Simulation summary

With PBEsol, we obtain for a neutral C interstitial in BaMg2PtAu [I4mm] (25-atom cell) a DOS within ~0.4 eV of E_F of 0.412 states/eV per atom. Calculations on neutral indium on the aluminum site (In(Al)) in Ag6InAl [R-3] (32-atom cell, μ_i = μ_i(pure element)) with TM (remark: doubtful: it includes the strain energy of another functional's geometry) yield a defect formation energy of -0.38 eV. Calculations on the (110) surface plane of MoGaO3 [C2/c] (thickness t = 13.4 Å) with HSE06 (remark: not the ground state) yield a calculated band gap of 1.80 eV. With r2SCAN, we obtain for CaYAsS [R3m] a single-crystal elastic constant C33 of 114.7 GPa, a single-crystal elastic constant C44 of 51.25 GPa, a ν (Hill average) of 0.214, a longitudinal sound velocity v_l (polycrystalline) of 5.641 km/s, an aggregate shear-wave velocity V_S of 3.401 km/s and a Θ_D (elastic) of 386.8 K. With HSE06, we obtain for tantalum incorporated on the titanium sublattice (Ta(Ti)) in Ti2ZnN MAX phase (1 of 16 replaced) a DOS within ~0.4 eV of E_F of 0.364 states/eV per atom. Calculations on yttrium incorporated on the hafnium sublattice (Y(Hf)) in Hf2S [P63/mmc] (1 of 16 replaced) with vdW-DF-C09 yield a DOS within ~0.4 eV of E_F of 0.418 states/eV per atom. With SCAN, we obtain for Ba4Si2Te5S3 [P1] a harmonic average of the effective mass of holes over crystal directions of 1.179 m_0. Calculations on the (001) surface plane of TaMoB [Cmcm] (thickness t = 7.9 Å) with r2SCAN yield a DOS within ~0.2 eV of E_F of 0.639 states/eV per atom. With r2SCAN, we obtain for the (001) surface plane of Pt (thickness t = 9.8 Å) a mean nearest-neighbour distance of 2.755 Å, a distance between the top and bottom atomic planes of the slab of 7.742 Å and a shortest interatomic distance of 2.750 Å. With MACE-MPA-0 (machine-learned potential), we obtain for the (101) surface of Sc5Ni4Zn [P4/mmm] (12.4 Å film) a specific surface energy of 1.61 J m-2. Calculations on the (0001) surface of Co4Cu [R-3m] (10.1 Å film) with MS-B86bl (remark: doubtful: it includes the strain energy of another functional's geometry) yield a specific surface energy of 2.33 J m-2. With r2SCAN, we obtain for neutral tellurium on the gallium site (Te(Ga)) in a sheet of InGaTe2 (supercell of 36 atoms) a height difference Δz between the highest and lowest atoms of 5.514 Å, a mean radial displacement of the defect's first coordination shell (positive outward) of 0.373 Å and a displacement d_max of the most displaced host atom of 0.419 Å. Calculations on FeCo5Al6 [Cmmm] with PBEsol yield a ΔE_f of -0.59 eV atom⁻¹. With PET-OMat-S (machine-learned potential), we obtain for the (001) surface plane of Au5Sn4 [I4/m] (thickness t = 6.1 Å) a specific surface energy of 0.33 J m-2. With PET-MAD-S 1.6 (machine-learned potential), we obtain for P substituting for Po in Ba2CuPoO6 [Fm-3m] (1 in 4) a ΔE_sub of -3.07 eV. Calculations on phosphorus incorporated on the sulfur sublattice (P(S)) (site 3 of 3) in Pb6S5Se [Pmmm] (1 of 10 replaced) with r2SCAN yield a length of lattice vector a of 4.211 Å, a b lattice parameter of 5.998 Å, a c of 12.75 Å, an average bond length at the dopant site (6 nearest neighbors) of 2.922 Å and a change in cell volume per atom of -1.032 %. With HSE06, we obtain for TaNi3 [P63/mmc] a DOS within ~0.2 eV of E_F of 0.356 states/eV per atom. With r2SCAN, we obtain for CdZn7Te8 [P3m1] a calculated largest energy gap near the Fermi level of 1.503 eV and a calculated occupied-unoccupied gap of 1.503 eV. Calculations on the (110) surface plane of Fe2PtAu [P4/mmm] (thickness t = 3.8 Å) with PBEsol yield a DOS within ~0.2 eV of E_F of 0.913 states/eV per atom, a spin polarization near E_F of -63.75 % and a largest atomic spin magnetic moment of 2.986 Bohr magnetons. Calculations on InMnI3 [C2/m] with HSE12 (remark: not the ground state) yield a net spin moment of 1.00 Bohr magnetons per atom. With r2SCAN+SOC, we obtain for niobium incorporated on the hafnium sublattice (Nb(Hf)) (site 1 of 2) in Hf4TaSe10 [P-1] (1 of 8 replaced) (remark: doubtful: it includes the strain energy of another functional's geometry) a ΔE_sub of 2.06 eV. With N12, we obtain for the (11-20) surface plane of Si3C [P-6m2] (thickness t = 8.5 Å) an ionization potential (IP) of 4.59 eV. With HSE06, we obtain for ScTi3Co8 [R3m] a calculated band gap of 0.00 eV. With r2SCAN, we obtain for a (100) film of Pd7Ni5 (about 11 Å thick, with Au for the outermost Ni) a net spin moment of 0.48 Bohr magnetons per atom. With r2SCAN, we obtain for antimony incorporated on the manganese sublattice (Sb(Mn)) in full-Heusler MnCo2Ge (1 of 8 replaced) a DOS within ~0.4 eV of E_F of 0.333 states/eV per atom, a spin polarization near E_F of 58.20 %, a total spin magnetic moment of the cell of 38.19 Bohr magnetons and a largest atomic spin magnetic moment of 3.393 Bohr magnetons. Calculations on the (110) surface plane of TiV2 [I4/mmm] (thickness t = 10.7 Å) with BEEF-vdW yield a DOS within ~0.2 eV of E_F of 1.655 states/eV per atom. Calculations on Sr5Sb4O15 [P-3m1] with MACE-MPA-0 (machine-learned potential) yield a ΔE_f of -2.25 eV atom⁻¹. With r2SCAN, we obtain for the (110) surface plane of PdCuAl2 [Fm-3m] (thickness t = 6.4 Å) (remark: doubtful) a WF of 4.76 eV. Calculations on AlB2P2As [C2] with vdW-DF3-opt1 yield a harmonic average of the effective mass of holes over crystal directions of 0.270 m_0. With LDA, we obtain for the (010) surface plane of Ba2SrWO6 [C2/m] (thickness t = 12.0 Å) (remark: doubtful: it includes the strain energy of another functional's geometry) a specific surface energy of 0.95 J m-2. Calculations on the (11-20) surface plane of CaSn2Te3 [P-3m1] (thickness t = 11.1 Å) with HISS yield an ionization potential (IP) of 4.55 eV. With PET-OMat-S (machine-learned potential), we obtain for UPtGa [P-62m] a ΔE_f of -0.63 eV atom⁻¹.